{"formula": "Y3Ir electrode on a-Al2O3", "xc": "r²SCAN", "remark": "a learned potential made the glass; this method failed a lab check: effective work function on HfO₂", "effective work function [eV]": 3.416}
{"formula": "largely disordered Ir3Tl electrode on a-ZrO2", "xc": "r²SCAN", "remark": "a learned potential made the glass; this method failed its lab check", "effective work function [eV]": 4.477}
{"formula": "crystalline NbC electrode on a-HfO2, with 4.5 interfacial O atoms per nm²", "xc": "r²SCAN", "remark": "a learned potential made the glass; this method failed its lab check", "effective work function [eV]": 3.853}
{"formula": "largely disordered BaY electrode on a-Al2O3, with 2 interfacial O atoms per nm²", "xc": "r²SCAN", "remark": "a learned potential made the glass; this method failed its lab check", "effective work function [eV]": 3.097}
{"formula": "Mo electrode on a-ZrO2", "xc": "r²SCAN", "remark": "a learned potential made the glass; this method failed a lab check: effective work function on HfO₂", "effective work function [eV]": 4.065}
{"formula": "MoTa electrode on a-HfO2", "xc": "r²SCAN", "remark": "a learned potential made the glass; this method failed a lab check: effective work function on HfO₂", "effective work function [eV]": 3.783}
{"formula": "crystalline V3Al electrode on a-HfSiO4, with 4.5 interfacial O atoms per nm²", "xc": "r²SCAN", "remark": "a learned potential made the glass; this method failed its lab check", "effective work function [eV]": 4.227}
{"formula": "crystalline HfZrN2 on amorphous ZrO2", "xc": "r²SCAN", "remark": "a learned potential made the glass; this method failed its lab check", "effective work function [eV]": 3.393}